amorphous Al2O3 surface with an OH density of 7.2 nm⁻², reaction O-H* + MoCl5 → O-MoCl4* + HCl at a full inhibitor layer of trichloro(propyl)silane (bound by Si(nPr)Cl3 + H* → SiC3H7Cl2* + HCl; 2.7 per nm²), 1.11 nm² supercell by HSE06-D3(BJ)//r²SCAN+rVV10 (remark: not checked against measurements; one patch of a glass that a learned potential made; the slab has a lower form) => E_TS − E(separated reactants) 0.37 eV, activation barrier from the adsorbed state 1.42 eV, shift of the transition-state energy by the inhibitor, inhibited less uninhibited surface, each at its best site 1.82 eV, ΔE_rxn (separated reactants → adsorbed products) -0.23 eV, net reaction energy with reactants and products at infinite separation -0.64 eV
(21-33) twin boundary in hexagonal close-packed osmium by r2SCAN => d_min(Os-Os) 2.48 Å
HN(CH3)2 adsorbed on Al-terminated Al3Ti(110) by rev-vdW-DF2 (remark: this method missed its lab check) => adsorption energy E_ads (negative = bound) -1.14 eV, formation energy relative to CH4(g), NH3(g) and H2(g) 0.75 eV
Ti at the Cu(111)/Ti-terminated TiN(111) coincidence interface, solute replacing Cu, d = 1.1 Å from the interface plane, solute density 1/0.66 nm⁻², coincidence cell 4:3, twist 30°, ε(TiN) = -2.4%, -2.4% by r2SCAN (remark: not checked against measurements; an idealized interface, with no sites tried inside the TiN) => energy change on moving the solute from a substitutional site in bulk Cu to the segregation site 0.06 eV
SiH3Cl* dissociation into SiH2Cl* and H* on the Si-terminated C49-TiSi2(021) surface (a < c < b) by harmonic transition-state theory on rev-vdW-DF2 (remark: this method missed its lab check on barriers; the saddle has no imaginary mode on a rigid slab) => log10(k_1/s⁻¹), forward step, T = 200 °C 11.4, log10(k_1/s⁻¹), forward step, T = 300 °C 11.5, log10(k_1/s⁻¹), forward step, T = 400 °C 11.7, 300 °C reverse rate constant per site at unit coverages, log10(k/s⁻¹) 3.2, common logarithm of the reaction probability per molecule striking the surface from the gas at 300 °C -1.2
InGaZnO4 in a low-density amorphous state at 5.24 g/cm³, Ga atom (bonded to 4 O; 3.60 Å from the defect) at an O vacancy (charge +2; the missing O was bonded to 1 In, 1 Ga and 1 Zn; nearest metals In at 2.2 Å, Zn at 2.2 Å, Ga at 2.8 Å, Zn at 3.1 Å and In at 3.5 Å) by LAK on r²SCAN geometries (remark: such values missed their lab check; a learned potential made the glass; includes a lasting rearrangement of the glass) => C_Q(⁷¹Ga) 11.2 MHz
BaCu2P4 (Fddd), r²SCAN geometry, a < b < c setting by r²SCAN + spin-orbit coupling + Boltzmann transport with a constant mean free path (remark: not checked against measurements) => transverse orbital magnetoresistance Δρ/ρ at Bλ = 100 T nm (averaged over three axes) 1.8 %, transverse orbital magnetoresistance Δρ/ρ at Bλ = 1000 T nm (averaged over three axes) 88 %, orbital contribution to the longitudinal magnetoresistance at Bλ = 100 T nm, averaged over x, y and z 0.24 %, orbital contribution to the longitudinal magnetoresistance at Bλ = 1000 T nm, averaged over x, y and z 5.8 %
amorphous indium-gallium oxide (3:1 In:Ga), O atom (neighbours In at 2.08 Å (which has 4 O), In at 2.09 Å (5 O), In at 2.63 Å (6 O); 3.28 Å from the defect) at an O vacancy (charge 0; the missing O was bonded to 3 In and 1 Ga; nearest metals In at 1.9 Å, In at 2.2 Å, In at 2.5 Å, Ga at 3.1 Å and Ga at 3.5 Å) by LAK with a full core hole on r²SCAN geometries (remark: such values missed their lab check; a learned potential made the glass; it may ionize in a larger cell; includes a lasting rearrangement of the glass) => O K-edge absorption onset shift relative to the same atom without the defect -0.92 eV, shift in the center of gravity of the O K-edge absorption relative to the same atom without the defect 0.14 eV
SiH4 adsorbed on Si-terminated CoSi2(111) precovered with 6.3 CH2CHCH2 per nm², 1.12 nm² cell by rev-vdW-DF2 (remark: the surface itself rearranges; the search may have missed a lower arrangement of the layer) => sum of net atomic Bader charges over the adsorbate 0.00 e, work function shift upon adsorption 0.03 eV, highest harmonic vibrational frequency of the adsorbate 2187 cm⁻¹
the aqueous cleavage of the Zr-O bond of Zr(OH)2F-OZr(OH)3 (a cluster model of ZrO2) by H2O2 (keeping its O-O bond), 3 further explicit waters, etchant at 1 mol/L, a path on which the metal first binds the new group by PBE0-D3(BJ)/SMD//B3LYP-D4 (remark: this method missed its lab check; a lower path may exist; the metal has fewer neighbors than in many solids, so may react far more easily than its film; the metal may hold too few waters; ωB97M-V's barriers on metals are below measured ones; forms with a further bridge, which can be much lower, were left out) => activation free energy at 25 °C (largest rise from the reactants or any earlier minimum, on or off the pathway) 81.3 kJ mol⁻¹, log10 k (Eyring, per bond, k in s⁻¹, 25 °C, 1 M etchant) -1.4
A15 Nb3Te, after r2SCAN structural relaxation by LAK + Boltzmann transport with a constant mean free path (remark: the same calculation in r2SCAN missed its lab check) => apparent carrier density 1/(e·abs(⟨R_H⟩)) at 295 K 1.99 ×10²² cm⁻³, μ_H/λ at 295 K (mean free path λ in nm) 2.35 cm²/(V s)
Si(100)-(2×1), with one H on each dimer atom, etch step (*Si)2(*SiH)SiF + HF(g) + HF(g) → (*Si)2SiF2 + *SiH2 + HF(g) (HF breaking the Si-Si dimer bond, with a second HF as the proton's relay), 1.18 nm² cell by rev-vdW-DF2//r²SCAN+rVV10 (remark: r2SCAN+rVV10 missed its lab check on barriers; other bonds change too) => backward barrier from the adsorbed product state 0.55 eV
fifth transition state in the aqueous cleavage of the Si-N bond of Si(NHSiH3)3-NH2 (a cluster model of silicon nitride) by HF with H3PO4, 3 further explicit waters, etchant at 1 mol/L, its parts already together, associative path; at this point: H transfer by ωB97M-V/SMD//B3LYP-D4 => Wiberg bond index of the Si–N bond to the leaving group 0.44, intrinsic atomic orbital partial charge on the central silicon atom 1.75 e, IAO charge q(N) of the leaving atom -0.76 e
Laves phase CsBi2 (Fd-3m), r2SCAN structure by HSE06 + Boltzmann transport with a constant relaxation time (remark: the same calculation in r2SCAN missed its lab check on Hall coefficients for a constant mean free path; without dispersion, so weakly bound layers or chains may lie too far apart) => ordinary Hall coefficient for ω_cτ ≪ 1 at 295 K (R_H < 0 for electrons) -0.559 ×10⁻¹⁰ m³/C
a-SiO2 (4.1 OH/nm²), band of the C-C stretch of CH bonded to two C and Hf (mixed with the skeletal bend at Hf bonded to five C, two N and O; the lower in wavenumber of 2 such; one mode per cell) at the reacting site before the step O-H* + O-Hf(C5H5)(NMe2)2* → (O)2Hf(C5H5)(NMe2)* + HNMe2 (earlier: HfCp(NMe2)3 binds at O-H and loses NMe2 as HNMe2), cell area 1.5 nm² by PBEsol (remark: such values missed their lab check in r2SCAN+rVV10; one small patch, and a learned potential made the glass) => ν̃_harm 1135 cm⁻¹
O/GaN(10-10) (single adatom, bare surface) by transition-state theory on r²SCAN+rVV10 (remark: this method missed its lab check on barriers; the search for paths was incomplete; the program warned about an electronic state) => per-path rate constant for hopping in the lowest-barrier direction at 25 °C 2e-05 s⁻¹, per-path rate constant for hopping in the lowest-barrier direction at 100 °C 0.087 s⁻¹, per-path rate constant for hopping in the lowest-barrier direction at 250 °C 1200 s⁻¹, per-path rate constant for hopping in the lowest-barrier direction at 400 °C 250000 s⁻¹